First-principles data

Task: estimate the HSE12 result for rhombohedral MgSe (No. 160) (-0.8% axial strain in the [1-100] direction).
Answer: calculated E_g 3.99 eV
When unstrained MgSe (zinc blende, F-43m) is measured, the band gap is 4.05 eV (300 K).

Task: estimate the RS-DDH result for Fr2Mn2BrCl5 (Amm2) (+2.4% uniaxial strain along [100]) (remark: not the ground state).
Answer: calculated E_g 5.81 eV

Task: estimate the DFT-PBEsol result for A15 V3Sn (Pm-3n) (-1.5% uniaxial strain along [110], other dimensions held).
Answer: calculated E_g 0.00 eV
As measured, unstrained V3Sn (A15, Pm-3n) has a band gap of 0 eV (a metal, no gap).

Task: estimate the HSE12s result for SrCaZn2Sn2 (P3m1) (remark: doubtful: it relaxed to a cell whose proportions differ from the given one's by over 8%).
Answer: calculated E_g 0.00 eV

Task: estimate the DD-RSH-CAM result for M'-LuTaO4 (P2/c).
Answer: calculated E_g 7.09 eV

Task: estimate the DFT (LDA) result for trigonal In₂GaTeSe₂ (No. 156) (-1.6% axial strain in the [11-20] direction).
Answer: calculated E_g 0.00 eV

Q: What does DFT-r2SCAN give for rhombohedral YCrF₆ (No. 148)?
A: The calculated E_g is 3.48 eV.

Task: estimate the DFT-HSE06 result for hexagonal LuCuO₂ (No. 194).
Answer: calculated E_g 3.97 eV

Task: estimate the DFT-r2SCAN result for rhombohedral CdZn₃Te₄ (No. 160) (uniaxially strained by +4.5% along [11-20], zero transverse strain).
Answer: calculated E_g 1.18 eV

Q: What does LAK give for tetragonal Be₂PAt (No. 122)?
A: The calculated E_g is 2.01 eV.

Q: What does r²SCAN+D3(BJ)-ATM give for cubic Rb₂LiAsF₆ (No. 225)?
A: The calculated E_g is 4.99 eV.

Task: estimate the HSEsol result for hexagonal CsBeSb (No. 187).
Answer: calculated E_g 1.23 eV

Task: estimate the r²SCAN+rVV10+SOC result for rhombohedral PbAs₂S₄ (No. 166).
Answer: calculated E_g 0.98 eV

Q: What does MS-PBEl give for YRhP (P-62m)?
A: The calculated E_g is 0.00 eV.

Task: estimate the revM06 result for orthorhombic GaAlBP₃ (No. 44).
Answer: calculated E_g 2.87 eV

Task: estimate the DFT-HSE06 result for orthorhombic Y₂IrSi (No. 38) (-1% axial strain in the [001] direction).
Answer: calculated E_g 0.00 eV